{"compound": "CsRb3C4N4", "space_group": "Fmm2, orthorhombic", "method": "HSE06", "highest Gamma-point phonon wavenumber of the calculated cell [cm⁻¹]": 2176, "mixing enthalpy with respect to Pmmn RbCN and Pmmn CsCN [meV per atom]": 1.973}
{"compound": "HfMn4Zn", "space_group": "F-43m, cubic", "method": "PBEsol", "highest Gamma-point phonon wavenumber of the calculated cell [cm⁻¹]": 353.8, "νH": 0.335, "longitudinal acoustic velocity (polycrystalline average) [km s⁻¹]": 5.696, "transverse elastic wave velocity in the polycrystal [km s⁻¹]": 2.835, "Debye temperature ΘD from the average sound velocity [K]": 407.7}
{"compound": "BeZnSe2", "space_group": "I-42d, tetragonal", "method": "r²SCAN", "highest Gamma-point phonon wavenumber of the calculated cell [cm⁻¹]": 512.3}
{"compound": "ScAlRh2", "space_group": "Immm, orthorhombic", "method": "SevenNet-l3i5 (machine-learned potential)", "highest Gamma-point phonon wavenumber of the calculated cell [cm⁻¹]": 305.1}
{"compound": "SnS2", "space_group": "I-42d", "method": "r²SCAN", "highest Gamma-point phonon wavenumber of the calculated cell [cm⁻¹]": 371.7}
{"compound": "MgCd2HgTe4", "space_group": "P-42m, tetragonal", "method": "r²SCAN", "highest Gamma-point phonon wavenumber of the calculated cell [cm⁻¹]": 245.8, "mixing enthalpy with respect to P-43m MgCd3Te4 and P-43m MgHg3Te4 [meV per atom]": 1.600}
{"compound": "Mg2PbSe3", "space_group": "C2/m, monoclinic", "method": "r²SCAN", "highest Gamma-point phonon wavenumber of the calculated cell [cm⁻¹]": 300.0}
{"compound": "Ba2Ca4HfO8", "space_group": "I4/mmm, tetragonal", "method": "r²SCAN", "highest Gamma-point phonon wavenumber of the calculated cell [cm⁻¹]": 597.5}